Computed values

C16Cl8N2 (P-1) by optB86b-vdW (remark: doubtful: it includes the strain energy of another functional's geometry) -> formation energy 0.08 eV per atom
KAuSe (Cmcm) by DFT (PBEsol) -> hole mass (harmonic mean over directions) 0.721 m_e
CrCoPd6 (P4/mmm) by PET-OMat-S (machine-learned potential) (remark: not the ground state) -> volume 14.5 Å³ per atom
CaZn5Se6 (C2/m) by r2SCAN meta-GGA -> mean distance from the Zn site to its 6 nearest neighbours 2.715 Å